Simulation summary

Within HISS+SOC, tetragonal AlIn4CuSe8 in P-42m is found to have a volume per atom of 27 Å^3/atom.
rhombohedral ZnCd2MgTe4 in R3m was studied in GAM, where its volume per atom equals 36 Å^3/atom.
trigonal Zn2LiNi2Ca in P-3m1 was studied in DFT-HSE06, where its volume per atom equals 17 Å^3/atom.
trigonal IrLiTe2 in P-3m1 was studied in DFT-r2SCAN, where its volume per atom equals 22 Å^3/atom.